DFT results

An In atom (neighbours O at 1.99, 2.03, 2.07 and 2.15 Å; nearest metal Ga at 2.90 Å; 4.58 Å from the defect) at an O vacancy (charge +1; the missing O was bonded to 1 In, 1 Ga and 1 Zn; nearest metals Zn at 1.9 Å, In at 2.1 Å, Ga at 2.1 Å, Ga at 3.1 Å and Zn at 3.7 Å) in a-InGaZnO4 at a low density of 4.75 g/cm³ was studied in HSE06 on r2SCAN geometries (remark: not checked against measurements; a learned potential made the glass; this method's Ga and In couplings were 30 to 70% too small in two measured radicals; the isotropic part lacks core polarization; this form is never the stable one in HSE06), where its A_iso(¹¹⁵In) equals 32.6 MHz, its ¹¹⁵In A-tensor principal value (smallest by absolute value) equals 29.7 MHz, its middle eigenvalue of the In-115 hyperfine matrix (ordered by magnitude) equals 30.8 MHz and its ¹¹⁵In hyperfine coupling tensor principal component (largest in magnitude) equals 37.2 MHz.